Calculated properties

ZrGa3 (I4/mmm), (100) facet, 5.9 Å film
functional: DFT (r2SCAN)
density of states N(E) averaged over approximately E_F ± 0.2 eV: 0.592 states/eV per atom

TiNbO4 (P2_1/c), (001) facet, 5.1 Å film
functional: DFT-PBE
ionization energy: 4.39 eV

Ti2AlN (Cmcm), under -0.5% of biaxial strain in the (10-10) plane (on the ordered crystal's own axes)
functional: DFT-PBEsol
density of states N(E) averaged over approximately E_F ± 0.4 eV: 0.440 states/eV per atom

SrSnP (P4/nmm), (100) surface, 6.5 Å film
functional: DFT-PBEsol
E_vac − E_F: 3.34 eV

MnP-type platinum monogermanide, (001) facet, 6.0 Å film
functional: DFT (LDA)
density of states N(E) averaged over approximately E_F ± 0.2 eV: 0.439 states/eV per atom

MgIrAl2 (Fm-3m), Ni(Mg), 1 in 8
functional: DFT-PBE
density of states N(E) averaged over approximately E_F ± 0.4 eV: 0.314 states/eV per atom

ordered GeS0.25Te0.75 (Pm)
functional: r²SCAN+rVV10
V/N: 26.1 Å^3/atom

C1b MnPtSb, (110) facet, 8.8 Å film
functional: BLYP
remark: doubtful: it includes the strain energy of another functional's geometry
γ_surf: 0.70 J m-2

AgCuAl2 (R3m)
functional: EAM (force field)
remark: without LO-TO splitting
ω_max(Γ): 287 cm^-1

InAlAsSb (R3m), (11-20) surface, 3.9 Å film
functional: DFT (LDA)
remark: doubtful: it includes the strain energy of another functional's geometry
γ_surf: 0.40 J m-2

InAlNSb (P3m1)
functional: DFT-PBEsol
remark: doubtful
average Fermi velocity: 4.646 10⁵ m/s

ordered Ga0.5Al0.5N (Cm), Ge(Ga) (site 1 of 3), 1 in 9
functional: DFT (LDA)
remark: doubtful: it includes the strain energy of another functional's geometry
substitution energy: 2.78 eV

ordered PbSe0.25S0.75 (Pm-3m)
functional: DFT-PBE
V/N: 28.2 Å^3/atom

NbWSSe3 (Pmm2), Ta substituting for Nb (next to 4 S and 2 Se), 1 in 4
functional: r²SCAN+rVV10
remark: doubtful: the cells may differ in a second way, such as a distortion that only some of them made, so their differences needn't come from the stated change
substitution energy: 0.09 eV

BaSrMn2O6 (P-6m2)
functional: LDA+U
remark: not the ground state
V/N: 12.6 Å^3/atom

calcium plumbate (Pbam), (010) facet, 9.7 Å film
functional: DFT (r2SCAN)
avg. NN distance r_NN: 2.206 Å
slab thickness between the outermost nuclei: 8.622 Å
shortest interatomic distance d_min: 2.114 Å

Mg6AlSn (P-6m2), In(Mg) (site 2 of 2), 1 in 18
functional: SevenNet-0 (machine-learned potential)
substitution energy: 0.02 eV

ZrSn3S8 (C2/m), 2D form, 2 layers
functional: r²SCAN+D3(BJ)
avg. NN distance r_NN: 2.562 Å
thickness excluding van der Waals radii: 8.936 Å
average layer spacing d_avg: 5.970 Å

FeSi-type osmium monosilicide (P2_13)
functional: HSEsol
computed electronic band gap: 1.16 eV
experimental value: band gap 0.34 eV (direct)

Ru3Sb (Pm-3m), (111) facet, 9.0 Å film
functional: RPBE
remark: doubtful: it includes the strain energy of another functional's geometry
γ_surf: 0.92 J m-2

4H-zinc sulfide
functional: DFT (LDA)
computed largest gap near E_F: 2.094 eV
computed energy separation between the highest filled and lowest empty states: 2.094 eV
experimental value: band gap 3.85 eV (4H)

ScInGa2Al4O12 (Pm)
functional: vdW-DF-cx
remark: doubtful: it includes the strain energy of another functional's geometry
mixing energy relative to ScGaAl2O6 and InGaAl2O6 in the Pm structure: -4.063 meV per atom

TiVSi4 (Amm2), (010) facet, 7.0 Å film
functional: DFT-PBE
E_vac − E_F: 4.50 eV

Co3Ni2Si10 (C2/m)
functional: DFT (LDA)
density of states N(E) averaged over approximately E_F ± 0.4 eV: 0.215 states/eV per atom